First-principles data

Q: What does ωB97M-V/C-PCM//B3LYP-D4 give for the aqueous oxidation of the Si-Si bond of SiH2-SiH2 in the ring SiH2(SiH2)3 (a cluster model of amorphous silicon) by HO2⁻ (3 further explicit waters, etchant at 1 mol/L, multistep oxidation) (remark: this method missed its lab check)?
A: The largest free energy barrier at 25 °C measured from the reactants or any preceding on- or off-pathway minimum is 42.8 kJ mol⁻¹ and the log10 of the Eyring rate constant per bond (s⁻¹) at 25 °C and 1 M etchant is 5.3.

Task: estimate the ωB97M-V/C-PCM//B3LYP-D4 result for OH⁻-induced splitting of GeCl(OH)₂-OGeH₃ (GeO₂ model cluster) at its Ge–O bond under aqueous conditions (1 M etchant, 3 more waters treated explicitly, associative channel, distinct from the lowest-lying path found) (remark: this method missed its lab check).
Answer: largest free energy barrier at 25 °C measured from the reactants or any preceding minimum 76.1 kJ mol⁻¹

Task: estimate the ωB97M-V/SMD//B3LYP-D4 result for the aqueous NbO(OH)₂-ONbO(OH)₂ + F⁻ reaction (Nb–O cleavage, Nb₂O₅ cluster model) (microsolvated by 3 extra waters, 1 mol/L etchant, metal binds the entering ligand first) (remark: this method missed its lab check; the metal has fewer neighbors than in many solids, so may react far more easily than its film; the metal may hold too few waters; ωB97M-V's barriers on metals are below measured ones; forms with a further bridge, which can be much lower, were left out).
Answer: largest free energy barrier at 25 °C measured from the reactants or any preceding minimum 52.3 kJ mol⁻¹ and log10 of the Eyring rate constant per bond (s⁻¹) at 25 °C and 1 M etchant 3.6

Task: estimate the PBE0-D3(BJ)/SMD//B3LYP-D4 result for the aqueous cleavage of the Si-Cl bond of Si(SiH3)3-Cl (a cluster model of silicon after a halogen's etch) by OH⁻ (3 further explicit waters, etchant at 1 mol/L, direct path with no adduct) (remark: this method missed its lab check; rough, as its top isn't a saddle).
Answer: largest free energy barrier at 25 °C measured from the reactants or any preceding minimum 46.5 kJ mol⁻¹ and log10 of the Eyring rate constant per bond (s⁻¹) at 25 °C and 1 M etchant 4.6

Q: What does PBE0-D3(BJ)/SMD//B3LYP-D4 give for OH⁻-induced splitting of Si(OSiH₃)F₂-OSiH₃ (SiO₂ model cluster) at its Si–O bond under aqueous conditions (with 3 extra explicit water molecules and 1 M etchant, via an associative route) (remark: this method missed its lab check)?
A: The largest free energy barrier at 25 °C measured from the reactants or any preceding minimum is 61.7 kJ mol⁻¹ and the log10 of the Eyring rate constant per bond (s⁻¹) at 25 °C and 1 M etchant is 2.0.

Q: What does ωB97M-V/SMD//B3LYP-D4 give for the acetic acid-assisted cleavage of the Si-Si bond in the Si model cluster Si(SiH₃)F₂-SiH₃ by HF in water (3 more waters included explicitly, 1 mol dm⁻³ etchant with its components already associated, proceeds associatively, not by the lowest path found) (remark: this method missed its lab check)?
A: The largest free energy barrier at 25 °C measured from the reactants or any preceding minimum is 77.0 kJ mol⁻¹.

Q: What does ωB97M-V/SMD//B3LYP-D4 give for Si-C bond breaking in the Si(OH)₂F-CH₂SiH₃ model cluster for SiC or SiCO (etchant: HF, solvent: water) (microsolvated by 3 additional waters, etchant at 1 mol L⁻¹, second alternative to the lowest-energy path found, associative mechanism) (remark: this method missed its lab check)?
A: The largest free energy barrier at 25 °C measured from the reactants or any preceding minimum is 153.9 kJ mol⁻¹.

Task: estimate the ωB97M-V/SMD//B3LYP-D4 result for aqueous-phase scission of the silicon–oxygen bond in Si(OSiH₃)(OH)₂-OSiH₃ (a molecular model for SiO₂) by HCl (3 extra explicit H2O, preassociated etchant at 1 mol/L, alternative to the lowest path found, direct route, no adduct) (remark: this method missed its lab check).
Answer: largest free energy barrier at 25 °C measured from the reactants or any preceding minimum 88.6 kJ mol⁻¹

Q: What does ωB97M-V/SMD//B3LYP-D4 give for the aqueous cleavage of the Si-N bond of Si(OSiH3)(NH2)2-NHSiH3 (a cluster model of silicon oxynitride) by OH⁻ (3 further explicit waters, etchant at 1 mol/L, associative path) (remark: this method missed its lab check; ωB97M-V's Si-N barriers are far below those from measured etch rates)?
A: The largest free energy barrier at 25 °C measured from the reactants or any preceding minimum is 55.3 kJ mol⁻¹, the log10 of the Eyring rate constant per bond (s⁻¹) at 25 °C and 1 M etchant is 3.1 and the log_10 of the per-bond second-order Eyring rate constant (M⁻¹ s⁻¹) at 25 °C in the dilute limit is 3.1.

Task: estimate the ωB97M-V/C-PCM//B3LYP-D4 result for the hydrolysis of the Si–H bond of the silicon cluster model Si(SiH₃)₂(OH)-H in water (associative route in pure H₂O, 3 explicit waters in addition to the reactants) (remark: this method missed its lab check).
Answer: largest free energy barrier at 25 °C measured from the reactants or any preceding minimum 109.0 kJ mol⁻¹ and log10 of the per-bond transition state theory rate in s⁻¹ at 25 °C in pure H2O -6.3

Task: estimate the PBE0-D3(BJ)/SMD//B3LYP-D4 result for the reaction of H₃O⁺(aq) with the B₂O₃ model cluster B(OH)₂-OB(OH)₂ that hydrolyzes the B–O bond (with 3 extra explicit water molecules and 1 M etchant, via an associative route) (remark: this method missed its lab check; probably too high, as the hydronium must stay beside the bond).
Answer: largest free energy barrier at 25 °C measured from the reactants or any preceding minimum 63.1 kJ mol⁻¹ and log10 of the Eyring rate constant per bond (s⁻¹) at 25 °C and 1 M etchant 1.7

Task: estimate the LC-ωPBE-D3(BJ)/SMD//B3LYP-D4 result for aqueous-phase scission of the tin–oxygen bond in Sn(OH)₃-OSn(OH)₃ (a molecular model for SnO₂) by NH₃ (microsolvated by 3 extra waters, 1 mol/L etchant, metal binds the entering ligand first) (remark: this method missed its lab check; the metal has fewer neighbors than in many solids, so may react far more easily than its film; the metal may hold too few waters; ωB97M-V's barriers on metals are below measured ones; forms with a further bridge, which can be much lower, were left out).
Answer: largest free energy barrier at 25 °C measured from the reactants or any preceding minimum 56.7 kJ mol⁻¹ and log10 of the Eyring rate constant per bond (s⁻¹) at 25 °C and 1 M etchant 2.9

Q: What does r2SCAN-D4/SMD//B3LYP-D4 give for the zirconium silicate model compound Si(OH)₃-OZr(OH)₃ undergoing Si–O cleavage by OH⁻ in aqueous medium (with 3 extra explicit water molecules and 1 M etchant, via an associative route) (remark: this method missed its lab check; the metal has fewer neighbors than in many solids, so may react far more easily than its film; the metal may hold too few waters; forms with a further bridge, which can be much lower, were left out)?
A: The largest free energy barrier at 25 °C measured from the reactants or any preceding minimum is 80.0 kJ mol⁻¹ and the log10 of the Eyring rate constant per bond (s⁻¹) at 25 °C and 1 M etchant is -1.2.

Q: What does ωB97M-V/C-PCM//B3LYP-D4 give for the aqueous cleavage of the Si-F bond of Si(SiH3)3-F (a cluster model of silicon after a halogen's etch) by HO2⁻ (keeping its O-O bond) (3 further explicit waters, etchant at 1 mol/L, an alternative to the lowest path found, associative path) (remark: this method missed its lab check; rough, as a constrained structure stands in for a saddle)?
A: The largest free energy barrier at 25 °C measured from the reactants or any preceding minimum is 51.8 kJ mol⁻¹.

Q: What does r2SCAN-D4/SMD//B3LYP-D4 give for Si-O bond breaking (Al silicate cluster: Si(OH)₃-OAl(OH)₂(H₂O), attacking species: H2O, solvent: water) (associative route in pure H₂O, 3 explicit waters in addition to the reactants) (remark: this method missed its lab check; the metal has fewer neighbors than in many solids, so may react far more easily than its film; the metal may hold too few waters; forms with a further bridge, which can be much lower, were left out)?
A: The largest free energy barrier at 25 °C measured from the reactants or any preceding minimum is 76.9 kJ mol⁻¹ and the log10 of the per-bond transition state theory rate in s⁻¹ at 25 °C in pure H2O is -0.7.

Task: estimate the LC-ωPBE-D3(BJ)/SMD//B3LYP-D4 result for the aqueous cleavage of the In-O bond of In(OH)2(H2O)-OSn(OH)3 (a cluster model of an oxide of In, Ga, Zn or Sn, such as IGZO or ITO) by acid hydrolysis with H3O⁺ (reactants plus 3 explicit H2O, etchant conc. 1 M, hydrolysis route) (remark: this method missed its lab check; the metal has fewer neighbors than in many solids, so may react far more easily than its film; the metal may hold too few waters; ωB97M-V's barriers on metals are below measured ones; forms with a further bridge, which can be much lower, were left out).
Answer: largest free energy barrier at 25 °C measured from the reactants or any preceding minimum 51.4 kJ mol⁻¹ and log10 of the Eyring rate constant per bond (s⁻¹) at 25 °C and 1 M etchant 3.8

Q: What does r2SCAN-D4/SMD//B3LYP-D4 give for Si-Si bond cleavage by aqueous HF in the SiH₂(OH)-Si(SiH₃)(GeH₃)₂ cluster model of SiGe (with 3 extra explicit water molecules and 1 M etchant, via an associative route) (remark: this method missed its lab check)?
A: The largest free energy barrier at 25 °C measured from the reactants or any preceding minimum is 63.0 kJ mol⁻¹ and the log10 of the Eyring rate constant per bond (s⁻¹) at 25 °C and 1 M etchant is 1.8.

Q: What does LC-ωPBE-D3(BJ)/SMD//B3LYP-D4 give for Si-C cleavage by F⁻(aq) in Si(CH₂SiH₃)₂(OH)-CH₂SiH₃ (cluster model for SiC or SiCO) (3 added explicit waters, c(etchant) = 1 mol/L, direct no-adduct path instead of the lowest path located) (remark: this method missed its lab check)?
A: The largest free energy barrier at 25 °C measured from the reactants or any preceding minimum is 166.9 kJ mol⁻¹.

Task: estimate the LC-ωPBE-D3(BJ)/SMD//B3LYP-D4 result for the aqueous cleavage of the Si-O bond of Si(CH3)-O at a corner of the cage Si4O6, whose other corners bear H (a cluster model of a low-k organosilicate) by HF with H3O⁺ (3 extra explicit H2O, [preassociated etchant] = 1 M, associative mechanism) (remark: this method missed its lab check).
Answer: largest free energy barrier at 25 °C measured from the reactants or any preceding minimum 76.4 kJ mol⁻¹ and log10 of the Eyring rate constant per bond (s⁻¹) at 25 °C and 1 M preassociated etchant -0.6

Task: estimate the r2SCAN-D4/SMD//B3LYP-D4 result for the aqueous cleavage of the Ga-N bond of Ga(OH)2(H2O)-NHGa(OH)2(H2O) (a cluster model of GaN) by HF2⁻ (3 further explicit waters, etchant at 1 mol/L, a path on which the metal first binds the new group) (remark: this method missed its lab check; the metal has fewer neighbors than in many solids, so may react far more easily than its film; the metal may hold too few waters; ωB97M-V's barriers on metals are below measured ones; forms with a further bridge, which can be much lower, were left out).
Answer: largest free energy barrier at 25 °C measured from the reactants or any preceding minimum 58.6 kJ mol⁻¹ and log10 of the Eyring rate constant per bond (s⁻¹) at 25 °C and 1 M etchant 2.5

Q: What does PBE0-D3(BJ)/SMD//B3LYP-D4 give for aqueous-phase rupture of the Si–O linkage by the NH₂O⁻ ion in a silylated oxide or low-permittivity film modeled as the cluster Si(CH₃)₃-OSi(OH)₃ (with 3 extra explicit water molecules and 1 M etchant, via an associative route) (remark: this method missed its lab check)?
A: The largest free energy barrier at 25 °C measured from the reactants or any preceding minimum is 102.3 kJ mol⁻¹ and the log10 of the Eyring rate constant per bond (s⁻¹) at 25 °C and 1 M etchant is -5.1.

Task: estimate the r2SCAN-D4/SMD//B3LYP-D4 result for the Si-N cleavage reaction in silicon nitride wet etching by aqueous HF₂⁻ (model cluster SiF₃-N(SiH₃)₂) (1 M etchant, 3 more waters treated explicitly, associative channel, distinct from the lowest-lying path found) (remark: this method missed its lab check; rough, as a constrained structure stands in for a saddle; ωB97M-V's Si-N barriers are far below those from measured etch rates).
Answer: largest free energy barrier at 25 °C measured from the reactants or any preceding minimum 33.7 kJ mol⁻¹

Q: What does LC-ωPBE-D3(BJ)/SMD//B3LYP-D4 give for aqueous-phase Ge-O bond scission by HF in the SiGe oxide model cluster Ge(OH)₂F-OSiH₃ (1 M etchant, 3 more waters treated explicitly, associative channel, distinct from the lowest-lying path found) (remark: this method missed its lab check)?
A: The largest free energy barrier at 25 °C measured from the reactants or any preceding minimum is 37.3 kJ mol⁻¹.

Q: What does PBE0-D3(BJ)/SMD//B3LYP-D4 give for HF-induced splitting of NbO(OH)₂-ONbO(OH)₂ (Nb₂O₅ model cluster) at its Nb–O bond with H₃O⁺ as co-reactant under aqueous conditions (3 further explicit waters, etchant at 1 mol/L, its parts already together, a second alternative to the lowest path found, a path on which the metal first binds the new group) (remark: this method missed its lab check; rough, as a constrained structure stands in for a saddle; the metal has fewer neighbors than in many solids, so may react far more easily than its film; the metal may hold too few waters; ωB97M-V's barriers on metals are below measured ones; forms with a further bridge, which can be much lower, were left out)?
A: The largest free energy barrier at 25 °C measured from the reactants or any preceding minimum is 40.1 kJ mol⁻¹.

Q: What does ωB97M-V/SMD//B3LYP-D4 give for the aqueous cleavage of the Si-O bond of SiF3-OSi(OH)3 (a cluster model of SiO2) by HF with H3O⁺ (3 further explicit waters, etchant at 1 mol/L, its parts already together, associative path) (remark: this method missed its lab check)?
A: The largest free energy barrier at 25 °C measured from the reactants or any preceding minimum is 38.9 kJ mol⁻¹ and the log10 of the Eyring rate constant per bond (s⁻¹) at 25 °C and 1 M preassociated etchant is 6.0.

Q: What does PBE0-D3(BJ)/SMD//B3LYP-D4 give for the aqueous cleavage of the Si-H bond of Si(AsH2)(SiH3)(OH)-H (a cluster model of silicon with arsenic) by OH⁻ (with 3 extra explicit water molecules and 1 M etchant, via an associative route) (remark: this method missed its lab check)?
A: The largest free energy barrier at 25 °C measured from the reactants or any preceding minimum is 60.8 kJ mol⁻¹ and the log10 of the Eyring rate constant per bond (s⁻¹) at 25 °C and 1 M etchant is 2.1.

Task: estimate the r2SCAN-D4/SMD//B3LYP-D4 result for the aqueous cleavage of the Si-O bond of Si(OH)2-O in the ring Si(OH)2O(Si(OH)2O)3 (a cluster model of SiO2) by acid hydrolysis with H3O⁺ (with 3 extra explicit water molecules and 1 M etchant, via an associative route) (remark: this method missed its lab check; probably too high, as the hydronium must stay beside the bond).
Answer: largest free energy barrier at 25 °C measured from the reactants or any preceding minimum 81.1 kJ mol⁻¹ and log10 of the Eyring rate constant per bond (s⁻¹) at 25 °C and 1 M etchant -1.4

Q: What does PBE0-D3(BJ)/SMD//B3LYP-D4 give for the Ge–H bond-breaking reaction between the HF₂⁻ anion and the Ge model cluster GeH(GeH₃)₂-H with water as solvent (extra explicit H2O: 4, etchant: 1 mol/L, pathway: direct, no adduct) (remark: this method missed its lab check; ωB97M-V's barriers for Ge and SiGe are far above those from measured etch rates)?
A: The largest free energy barrier at 25 °C measured from the reactants or any preceding minimum is 133.8 kJ mol⁻¹ and the log10 of the Eyring rate constant per bond (s⁻¹) at 25 °C and 1 M etchant is -10.6.

Q: What does ωB97M-V/C-PCM//B3LYP-D4 give for the aqueous cleavage of the Ge-Ge bond of GeH2(GeH3)-GeH3 (a cluster model of germanium) by HF with acetic acid (3 further explicit waters, etchant at 1 mol/L, its parts already together, direct path with no adduct) (remark: this method missed its lab check; ωB97M-V's barriers for Ge and SiGe are far above those from measured etch rates)?
A: The largest free energy barrier at 25 °C measured from the reactants or any preceding minimum is 171.3 kJ mol⁻¹ and the log10 of the Eyring rate constant per bond (s⁻¹) at 25 °C and 1 M preassociated etchant is -17.2.

Q: What does r2SCAN-D4/SMD//B3LYP-D4 give for the aqueous oxidation of the Si-Ge bond of SiH2(GeH3)-GeH3 (a cluster model of SiGe) by H2SO5 (3 further explicit waters, etchant at 1 mol/L, its parts already together, one-step oxidation) (remark: this method missed its lab check; ωB97M-V's barriers for Ge and SiGe are far above those from measured etch rates)?
A: The largest free energy barrier at 25 °C measured from the reactants or any preceding minimum is 82.9 kJ mol⁻¹ and the log10 of the Eyring rate constant per bond (s⁻¹) at 25 °C and 1 M preassociated etchant is -1.7.

Q: What does PBE0-D3(BJ)/SMD//B3LYP-D4 give for the aqueous oxidation of the Si-C bond of Si(OH)3-CH2SiH3 (a cluster model of SiC or SiCO) by HO2⁻ (microsolvated by 3 additional H2O, c(etchant) = 1 mol/L, oxidation in multiple steps) (remark: this method missed its lab check)?
A: The largest free energy barrier at 25 °C measured from the reactants or any preceding minimum is 114.5 kJ mol⁻¹ and the log10 of the Eyring rate constant per bond (s⁻¹) at 25 °C and 1 M etchant is -7.3.

Task: estimate the DLPNO-CCSD(T)/CBS//B3LYP-D4 plus ωB97M-V/SMD solvation result for the aqueous oxidation of the Si-H bond of SiH(SiH3)2-H (a cluster model of silicon) by H2O2 with HF (3 further explicit waters, etchant at 1 mol/L, its parts already together, one-step oxidation) (remark: this method missed its lab check; B3LYP-D4 and ωB97M-V disagree, so the saddle may be misplaced).
Answer: largest free energy barrier at 25 °C measured from the reactants or any preceding minimum 147.7 kJ mol⁻¹ and log10 of the Eyring rate constant per bond (s⁻¹) at 25 °C and 1 M preassociated etchant -13.1